Computed values

We ran r2SCAN on HSE06 geometries on Y_Hf-V_O in polar orthorhombic hafnia [Pca2₁] (charge 0, spin 1/2, on the O site with 3 Hf at a mean 2.10 Å, about C1 symmetry, nucleus: O with 4 Hf at 2.04 to 2.25 Å, 5.46 Å from the atom with the most spin) (remark: the electron may be partly the host's own) and found that its oxygen-17 quadrupole coupling constant (QCC) is -1.13 MHz and its net spin within the atom's Voronoi cell is 0.010 electrons. When Fe_Ga-Zn_Ga in β-gallium(III) oxide (charge -1, spin 5/2, on the Ga site with 4 O at a mean 1.84 Å and the Ga site with 6 O at a mean 2.00 Å, about C1 symmetry, nucleus: O with 3 Ga at 1.85 to 2.09 Å and 1 Fe at 2.15 Å, 2.15 Å from the atom with the most spin) is calculated with r2SCAN on HSE06 geometries, the oxygen-17 quadrupole coupling constant (QCC) is -2.59 MHz and the net spin within the atom's Voronoi cell is 0.074 electrons. We ran r2SCAN on HSE06 geometries on Hf_Al-La_Al in corundum (aluminum oxide) (charge 0, spin 1/2, about C3 symmetry, nucleus: O with 2 Al at 1.83 to 1.84 Å, 1 Hf at 2.11 Å and 1 La at 2.48 Å, 2.11 Å from the atom with the most spin, mean of 3 alike) and found that its oxygen-17 quadrupole coupling constant (QCC) is -3.47 MHz and its net spin within the atom's Voronoi cell is 0.049 electrons.